Computed values

r2SCAN+rVV10//rev-vdW-DF2 gives atomic boron overlayer on the rhodium (100) surface (surface cell area 1.16 nm²) (remark: the surface itself rearranges; the thin slab's top layer has slid) an average formation energy per adsorbate at a coverage of 13.8 nm⁻², relative to gas-phase BH3 and H2 of -2.09 eV.
RPBE//rev-vdW-DF2 gives an adlayer of dmap on Al-terminated NiAl(100) (1.49 nm² cell, dmap: 1-dimethylamino-2-propoxide) (remark: not checked against measurements) an integral formation energy per adsorbate at 4.7 nm⁻² coverage, vs. CH4(g), H2O(g), NH3(g) and H2(g) of 5.78 eV.